{"formula": "SrTiO₃ (perovskite)", "case": "(110) film clamped to the lattice of LaNiO3, space group Imm2, pseudocubic axes a ≤ b", "xc": "DFT-PBEsol", "remark": "the same calculation in r2SCAN+rVV10 missed its lab check; functionals disagree on whether it's polar; the cell is polar, so this may be a frozen ferroelectric's response; r2SCAN+rVV10 missed a lab check of how strain shifts anatase's soft mode; omits the quantum motion that keeps real SrTiO3 non-polar", "soft-mode wavenumber along a [cm-1]": 62, "soft phonon frequency for polarization along b [cm-1]": 62, "wavenumber of the soft transverse optical phonon polarised along c [cm-1]": 148, "fraction of the a-axis ionic permittivity due to the soft mode": 0.30, "b-axis soft-mode contribution normalized to the b-axis ionic dielectric constant": 0.32, "c-axis soft-mode contribution normalized to the c-axis ionic dielectric constant": 0.42}
{"formula": "hydroxylated m-HfO₂(-111) slab with 2.3 singly coordinated and 2.3 bridge-bonded OH groups per nm² of surface", "case": "C atom (in C8H11O2Si; bonded to H and 2 C; one of 5 alike) of the adsorbed product of the step O-H* + SiPh(OMe)3 → O-SiPh(OMe)2* + MeOH, 0.76 nm⁻² coverage", "xc": "HSE06 ΔSCF on r²SCAN+rVV10 geometries", "remark": "not checked against measurements; the product may have lower forms", "core-level C 1s binding-energy shift (relative to C bonded to H and 2 C in gaseous SiPh(OMe)3, 1.39 and 1.40 Å from its heavy neighbours) [eV]": -0.52}
{"formula": "interstitial hydrogen in amorphous indium gallium oxide (In:Ga = 1:5)", "case": "S3 (180-atom structural model)", "xc": "HSE06 (relaxed in HSE06) + transition-state theory with r²SCAN prefactors", "remark": "a learned potential made the glass; the activation energy is too high, to judge by measurements", "activation energy of diffusion for the defect in the +1 charge state, 100–400 °C [eV]": 1.64, "base-10 logarithm of the diffusivity prefactor D_0 in cm²/s in the +1 charge state, 100–400 °C": -0.5}
{"formula": "aqueous-phase Mo–O bond scission via O-attack of NH₂OH on the MoO₃ model cluster MoO₂(OH)-OMoO₂OH", "case": "plus 3 explicit H2O, etchant conc. 1 M, route beginning with attachment of the incoming group to the metal", "xc": "LC-ωPBE-D3(BJ)/SMD//B3LYP-D4", "remark": "this method missed its lab check; in ωB97M-V/SMD it lies below a neighboring minimum, so is no barrier from that side; includes the metal's uptake of water; the metal may hold too few waters; forms with a further bridge, which can be much lower, were left out", "ΔG_TS2 (Mo-O breaking + H transfer, T = 25 °C, relative to the free reactants) [kJ/mol]": 12.1}
{"formula": "Sc(N(CH3)2)3 adsorbed on Sc/Si-terminated ScSi(010) (axes c < a < b)", "xc": "RPBE//rev-vdW-DF2", "remark": "the same calculation in rev-vdW-DF2 missed its lab check on binding energies; the program warned about an electronic state", "ΔG_ads (harmonic approximation, 200 °C, 10 Pa) [eV]": -0.16, "ΔG_ads (harmonic approximation, 300 °C, 10 Pa) [eV]": 0.16, "ΔG_ads (harmonic approximation, 400 °C, 10 Pa) [eV]": 0.47}
{"formula": "dipolar dissociation (DD) channel e⁻ + HCHO → H⁻ + [HCO]⁺ + e⁻ (gas phase)", "xc": "r²SCAN-D4//ωB97X-D3(BJ)", "remark": "not checked against measurements", "0 K thermochemical limit for the reaction [eV]": 11.33}
{"formula": "single Fe atom on unsupported 1H-phase MoSe₂ monolayer with one Mo atom removed", "xc": "rev-vdW-DF2 on r²SCAN+rVV10 geometries", "remark": "the same calculation in r2SCAN+rVV10 missed its lab check", "binding energy at the most stable site, relative to the free atom (positive = bound) [eV]": 8.49, "energy at the most stable site relative to an adatom on the pristine sheet [eV]": -6.63}
{"formula": "the gas-phase dissociative electron attachment e⁻ + Hf(NMe2)2(OH)2 → Hf(NMe2)2(OH)⁻ + OH", "xc": "B2GP-PLYP-D3(BJ)//ωB97X-D3(BJ)", "remark": "not checked against measurements", "0 K thermochemical limit for the reaction [eV]": 5.45}